{"compound": "Eu3NbO6", "space_group": "P21/c", "method": "r²SCAN", "average QTAIM atomic volume of Eu [Å3]": 16.7, "average QTAIM atomic volume of Nb [Å3]": 9.0, "average QTAIM atomic volume of O [Å3]": 14.0}
{"compound": "Sc2MgIn", "space_group": "Cmcm", "method": "r²SCAN", "average QTAIM atomic volume of Sc [Å3]": 15.3, "average QTAIM atomic volume of Mg [Å3]": 15.8, "average QTAIM atomic volume of In [Å3]": 43.4}
{"compound": "hexagonal Al4Sc5", "space_group": "#193", "method": "r²SCAN", "average QTAIM atomic volume of Sc [Å3]": 13.2, "average QTAIM atomic volume of Al [Å3]": 29.4}
{"compound": "tetragonal AsB2Mg2Ni5", "space_group": "#127", "method": "r²SCAN", "average QTAIM atomic volume of Mg [Å3]": 5.1, "average QTAIM atomic volume of Ni [Å3]": 13.1, "average QTAIM atomic volume of B [Å3]": 9.0, "average QTAIM atomic volume of As [Å3]": 16.8}
{"compound": "tetragonal Cu2Sc3", "space_group": "#127", "method": "r²SCAN", "average QTAIM atomic volume of Sc [Å3]": 14.2, "average QTAIM atomic volume of Cu [Å3]": 26.1}
{"compound": "ScH2Cl3", "space_group": "P63/mmc", "method": "r2SCAN+rVV10", "average QTAIM atomic volume of Sc [Å3]": 9.6, "average QTAIM atomic volume of H [Å3]": 10.6, "average QTAIM atomic volume of Cl [Å3]": 33.4}
{"compound": "orthorhombic Ge4Rh4Y3", "space_group": "#71", "method": "r²SCAN", "average QTAIM atomic volume of Y [Å3]": 15.4, "average QTAIM atomic volume of Rh [Å3]": 21.4, "average QTAIM atomic volume of Ge [Å3]": 18.8}
{"compound": "orthorhombic BaO4SnSr", "space_group": "#63", "method": "r²SCAN", "average QTAIM atomic volume of Ba [Å3]": 23.1, "average QTAIM atomic volume of Sr [Å3]": 17.8, "average QTAIM atomic volume of Sn [Å3]": 9.5, "average QTAIM atomic volume of O [Å3]": 14.8}
{"compound": "Ba2PdGe", "space_group": "Amm2", "method": "r²SCAN", "average QTAIM atomic volume of Ba [Å3]": 31.5, "average QTAIM atomic volume of Pd [Å3]": 32.9, "average QTAIM atomic volume of Ge [Å3]": 34.1}
{"compound": "trigonal AlGaPt4Sc2", "space_group": "#164", "method": "r²SCAN", "average QTAIM atomic volume of Sc [Å3]": 10.4, "average QTAIM atomic volume of Pt [Å3]": 23.9, "average QTAIM atomic volume of Ga [Å3]": 13.1, "average QTAIM atomic volume of Al [Å3]": 6.7}
{"compound": "CePtSb", "space_group": "F-43m", "method": "r2SCAN+rVV10", "average QTAIM atomic volume of Ce [Å3]": 20.8, "average QTAIM atomic volume of Pt [Å3]": 25.4, "average QTAIM atomic volume of Sb [Å3]": 29.9}
{"compound": "monoclinic (NH4)2PdCl6 (diammonium hexachloropalladate)", "space_group": "#14", "method": "r2SCAN+rVV10", "average QTAIM atomic volume of N [Å3]": 14.3, "average QTAIM atomic volume of H [Å3]": 2.8, "average QTAIM atomic volume of Pd [Å3]": 12.5, "average QTAIM atomic volume of Cl [Å3]": 27.6}
{"compound": "monoclinic C16H16N2O2Pd", "space_group": "#14", "method": "r2SCAN+rVV10", "average QTAIM atomic volume of N [Å3]": 12.2, "average QTAIM atomic volume of H [Å3]": 6.3, "average QTAIM atomic volume of Pd [Å3]": 18.7, "average QTAIM atomic volume of C [Å3]": 9.8, "average QTAIM atomic volume of O [Å3]": 14.6}
{"compound": "tetragonal Ag3Ca2Sc", "space_group": "#123", "method": "r²SCAN", "average QTAIM atomic volume of Ca [Å3]": 15.0, "average QTAIM atomic volume of Sc [Å3]": 12.4, "average QTAIM atomic volume of Ag [Å3]": 32.2}
{"compound": "monoclinic O8PtS2Tl", "space_group": "#12", "method": "r²SCAN", "average QTAIM atomic volume of Tl [Å3]": 31.1, "average QTAIM atomic volume of Pt [Å3]": 14.5, "average QTAIM atomic volume of S [Å3]": 3.7, "average QTAIM atomic volume of O [Å3]": 15.0}
{"compound": "trigonal CNPt2V4", "space_group": "#164", "method": "r²SCAN", "average QTAIM atomic volume of V [Å3]": 8.6, "average QTAIM atomic volume of Pt [Å3]": 19.6, "average QTAIM atomic volume of C [Å3]": 10.2, "average QTAIM atomic volume of N [Å3]": 9.4}
{"compound": "tetragonal KO4RbU", "space_group": "#107", "method": "r²SCAN", "average QTAIM atomic volume of Rb [Å3]": 25.6, "average QTAIM atomic volume of K [Å3]": 20.8, "average QTAIM atomic volume of U [Å3]": 14.2, "average QTAIM atomic volume of O [Å3]": 16.7}
{"compound": "monoclinic AuCd2Li2", "space_group": "#12", "method": "r²SCAN", "average QTAIM atomic volume of Li [Å3]": 3.9, "average QTAIM atomic volume of Au [Å3]": 30.5, "average QTAIM atomic volume of Cd [Å3]": 25.1}
{"compound": "Ba2Pd6AuP", "space_group": "C2/m", "method": "r²SCAN", "average QTAIM atomic volume of Ba [Å3]": 26.3, "average QTAIM atomic volume of Pd [Å3]": 20.7, "average QTAIM atomic volume of Au [Å3]": 25.2, "average QTAIM atomic volume of P [Å3]": 14.7}
{"compound": "monoclinic CaPtSn4", "space_group": "#11", "method": "r²SCAN", "average QTAIM atomic volume of Ca [Å3]": 15.4, "average QTAIM atomic volume of Pt [Å3]": 25.5, "average QTAIM atomic volume of Sn [Å3]": 27.1}
{"compound": "Cu3Ag2Zn4", "space_group": "C2/m", "method": "r²SCAN", "average QTAIM atomic volume of Cu [Å3]": 13.0, "average QTAIM atomic volume of Ag [Å3]": 16.8, "average QTAIM atomic volume of Zn [Å3]": 12.8}
{"compound": "Ca5Se4S", "space_group": "Immm", "method": "r2SCAN+rVV10", "average QTAIM atomic volume of Ca [Å3]": 13.6, "average QTAIM atomic volume of Se [Å3]": 37.3, "average QTAIM atomic volume of S [Å3]": 34.3}
{"compound": "tetragonal Bi2NiSc4", "space_group": "#140", "method": "r²SCAN", "average QTAIM atomic volume of Sc [Å3]": 13.0, "average QTAIM atomic volume of Ni [Å3]": 24.9, "average QTAIM atomic volume of Bi [Å3]": 44.2}
{"compound": "rhombohedral C2Co7La3", "space_group": "#166", "method": "r²SCAN", "average QTAIM atomic volume of La [Å3]": 18.9, "average QTAIM atomic volume of Co [Å3]": 12.7, "average QTAIM atomic volume of C [Å3]": 8.5}